At the SevenNet-0+D3(BJ) (machine-learned potential) level, C4H11NO2Te (Pmn21, no. 31) (remark: doubtful: it relaxed to a cell whose proportions differ from the given one's by over 8%; without LO-TO splitting) shows a highest optical phonon frequency at Γ of 3079 cm^-1.
According to PBEsol+DMFT, Ruddlesden–Popper Sr3V2O7 (I4/mmm) (at 3 GPa) has a long-time d-shell moment in the paramagnet (maximum over sites) of 0.460 μ_B, a largest instantaneous d-shell magnetic moment of 1.575 μ_B and a m*/m_band of 1.728.
According to BLYP, BiSc5Te4 (Immm, no. 71) has a formation energy from the elements of -1.01 eV per atom.
According to r2SCAN meta-GGA, OsS2Br12 (C2/m, no. 12) (at 1.5 GPa) has a net spin moment of 0.13 μ_B/atom.
According to WC, PtV5 (C2/m, no. 12) has a DOS within ~0.2 eV of EF of 0.765 states/eV per atom.
At the GGA-PBEsol level, SnCdPb2Te4 (R3m, no. 160) (remark: doubtful: the gap is so narrow that the bands may be crossed or inverted) shows a calculated energy band gap of 0.11 eV.
According to PET-OMat-S (machine-learned potential), Co4P6N12O (I-43m, no. 217) (remark: not the ground state) has an incompressibility of 151 GPa.
According to GGA-PBEsol, TiZrBa2O6 (P4/mmm, no. 123) (remark: doubtful) has a calculated min. direct gap of 1.981 eV.